crystal	symmetry	case	method	remark	defect formation energy E^f for a mid-gap Fermi level [eV]
GaAgGeS₄	#82	Ga antisite on the Ag site, at the defect's most favorable μ limit	r2SCAN with HSE06 band edges	further charges may be stable	1.62